According to DFT-PBEsol, SrNb2O6 in P4/mmm (remark: without LO-TO splitting) has an ω_max(Γ) of 854 cm-1. According to PET-OMAD-S (machine-learned potential), Al₃AsPSb in P3m1, no. 156 (sheared by +0.75% between the [0001] and [112̄0] axes) (remark: without LO-TO splitting) has an ω_max(Γ) of 415 cm-1. At the DFT-PBEsol level, LiBiSe2 in R-3m (remark: without LO-TO splitting) shows an ω_max(Γ) of 230 cm-1. At the PBE+D4 level, GaAl in R-3m (-3% biaxial strain in the (0001) plane) (remark: doubtful: the k-mesh, or the interpolation on it, may be too coarse; without LO-TO splitting) shows an ω_max(Γ) of 248 cm-1. At the MACE-MPA-0+D3(BJ) (machine-learned potential) level, GaSSeTl in P3m1, no. 156 (remark: without LO-TO splitting) shows an ω_max(Γ) of 287 cm-1. At the PET-OMat-S (machine-learned potential) level, GeMnSb₂Se₄Te in Cm, no. 8 (remark: without LO-TO splitting) shows an ω_max(Γ) of 195 cm-1. According to PET-MAD-S 1.6 (machine-learned potential), HgIn₂Se₄ in I4̄, no. 82 ((001) biaxial strain, ε = -1.5%) (remark: without LO-TO splitting) has an ω_max(Γ) of 217 cm-1. According to DFT (LDA), AlMoRu₂ in Fm3̄m, no. 225 (remark: without LO-TO splitting) has an ω_max(Γ) of 322 cm-1. According to vdW-DF2, TiPI in P3m1 (remark: without LO-TO splitting) has an ω_max(Γ) of 312 cm-1. According to PBE+D3(BJ), AsBr₄Cu in C2/m, no. 12 (at a pressure of 0.5 GPa) (remark: without LO-TO splitting) has an ω_max(Γ) of 223 cm-1. According to PET-OMat-S (machine-learned potential), ordered Ge₁.₅Si₁.₅Sb₄ in Pm, no. 6 (remark: without LO-TO splitting) has an ω_max(Γ) of 320 cm-1. At the DFT-PBE level, NiSi₄TiZr₂ in Pm, no. 6 (remark: without LO-TO splitting) shows an ω_max(Γ) of 418 cm-1.